DFT results

When one Ar atom in densified amorphous SiO2 (at one cell's lowest site, centred 2.99 Å from the nearest atom of the undisturbed glass, closest contact Ar to O 3.03 Å, at rest) is calculated with r2SCAN+rVV10 (remark: the glass is a bond-switching model), the net atomic charge on Ar (Bader) is 0.00 e, the largest single-atom displacement of the glass network is 0.06 Å and the host strain energy is 0.01 eV.
We ran r2SCAN+rVV10 on one Ar atom in fluorosilicate glass (SiOF) with 7% F (modelled as Si36F8O68) (at one cell's bottleneck, in a ring of 11 Si and 11 O atoms, centred 2.1 Å from the nearest atom of the undisturbed glass, closest contact Ar to O 2.78 Å, at the transition state) (remark: the glass is a bond-switching model) and found that its net atomic charge on Ar (Bader) is 0.00 e, its largest single-atom displacement of the glass network is 0.81 Å and its host strain energy is 0.45 eV.